Boltzmann equation in PET-MAD, on a structure that the potential relaxed and DFT didn't run on Fe3GaAlSi3 [P-1], temperature: 300 finished: mean lattice thermal conductivity at 300 K by the Boltzmann equation in a learned potential = 8.84 W/(m K), lattice thermal conductivity in its best direction at 300 K by the Boltzmann equation in a learned potential = 9.79 W/(m K), lattice thermal conductivity in its worst direction at 300 K by the Boltzmann equation in a learned potential = 7.93 W/(m K), ratio of the best direction's lattice thermal conductivity to the worst's at 300 K by the Boltzmann equation in a learned potential = 1.24, mean lattice thermal conductivity with one isotope of each element at 300 K by the Boltzmann equation in a learned potential = 8.93 W/(m K), mean width of the phonons, as a share of their frequency, at 300 K by the Boltzmann equation in a learned potential = 0.90 %
HSE06 run on monoclinic CuAuGa2Te4 [Pc] finished: calculated band gap = 0.9 eV